Calculated properties

At the AFQMC on cohesion (against r2SCAN) level, Ag3Cl2F (I4/mmm) shows a ΔE$_{coh}$ (AFQMC − DFT) of 0.03 eV per atom.
At the AFQMC on cohesion (against r2SCAN) level, orthorhombic InS (indium monosulfide) (#58) shows a ΔE$_{coh}$ (AFQMC − DFT) of 0.12 eV per atom.
According to AFQMC on cohesion (against r2SCAN+rVV10), orthorhombic AlZnSbTe (#25) has a ΔE$_{coh}$ (AFQMC − DFT) of -0.09 eV per atom.
According to AFQMC on cohesion (against r2SCAN), BeMoO4 (I-4) has a ΔE$_{coh}$ (AFQMC − DFT) of -0.09 eV per atom.
At the AFQMC on cohesion (against r2SCAN) level, monoclinic Na$_{2}$CN$_{2}$ (disodium cyanamide) (#12) shows a ΔE$_{coh}$ (AFQMC − DFT) of -0.02 eV per atom.
At the AFQMC on cohesion (against r2SCAN+rVV10) level, Li2SiO3 (Cmc21) shows a ΔE$_{coh}$ (AFQMC − DFT) of -0.03 eV per atom.
According to AFQMC on cohesion (against r2SCAN), SiPN3 (P21) has a ΔE$_{coh}$ (AFQMC − DFT) of 0.05 eV per atom.
At the AFQMC on cohesion (against r2SCAN) level, orthorhombic Na$_{2}$O$_{2}$ (sodium peroxide) (#71) shows a ΔE$_{coh}$ (AFQMC − DFT) of 0.02 eV per atom.
According to AFQMC on cohesion (against r2SCAN+rVV10), cubic Cs$_{2}$SiCl$_{6}$ (#225) has a ΔE$_{coh}$ (AFQMC − DFT) of 0.00 eV per atom.
According to AFQMC on cohesion (against r2SCAN), zinc-blende ZnS (F-43m) has a ΔE$_{coh}$ (AFQMC − DFT) of 0.02 eV per atom.
According to AFQMC on cohesion (against r2SCAN), tetragonal BeLi$_{2}$GeS$_{4}$ (#121) has a ΔE$_{coh}$ (AFQMC − DFT) of 0.07 eV per atom.
At the AFQMC on cohesion (against r2SCAN+rVV10) level, α-tellurium dioxide (#92) shows a ΔE$_{coh}$ (AFQMC − DFT) of -0.19 eV per atom.
At the AFQMC on cohesion (against r2SCAN) level, Rb2KAsF6 (No. 225) shows a ΔE$_{coh}$ (AFQMC − DFT) of 0.00 eV per atom.
According to AFQMC on cohesion (against r2SCAN), orthorhombic AlGa$_{2}$N$_{3}$ (#36) has a ΔE$_{coh}$ (AFQMC − DFT) of 0.09 eV per atom.
At the AFQMC on cohesion (against r2SCAN) level, monoclinic ordered Sr$_{0.2}$Ca$_{0.8}$O (#12) shows a ΔE$_{coh}$ (AFQMC − DFT) of -0.16 eV per atom.
According to AFQMC on cohesion (against r2SCAN), zincblende gallium phosphide has a ΔE$_{coh}$ (AFQMC − DFT) of 0.12 eV per atom.
According to AFQMC on cohesion (against r2SCAN), tetragonal Ba$_{2}$OTe (#129) has a ΔE$_{coh}$ (AFQMC − DFT) of -0.11 eV per atom.
At the AFQMC on cohesion (against r2SCAN+rVV10) level, RbLiS (P4/nmm) shows a ΔE$_{coh}$ (AFQMC − DFT) of -0.01 eV per atom.
At the AFQMC on cohesion (against r2SCAN+rVV10) level, zincblende aluminum antimonide shows a ΔE$_{coh}$ (AFQMC − DFT) of -0.02 eV per atom.
According to AFQMC on cohesion (against r2SCAN), rocksalt calcium sulfide (#225) has a ΔE$_{coh}$ (AFQMC − DFT) of -0.07 eV per atom.
According to AFQMC on cohesion (against r2SCAN+rVV10), delafossite CuGaO2 (R-3m) has a ΔE$_{coh}$ (AFQMC − DFT) of -0.17 eV per atom.
According to AFQMC on cohesion (against r2SCAN), monoclinic Li$_{2}$GeN$_{2}$ (#14) has a ΔE$_{coh}$ (AFQMC − DFT) of 0.09 eV per atom.
At the AFQMC on cohesion (against r2SCAN) level, trigonal Mg$_{2}$SrN$_{2}$ (#164) shows a ΔE$_{coh}$ (AFQMC − DFT) of -0.06 eV per atom.
According to AFQMC on cohesion (against r2SCAN), Ag2BeGeS4 (No. 82) has a ΔE$_{coh}$ (AFQMC − DFT) of 0.05 eV per atom.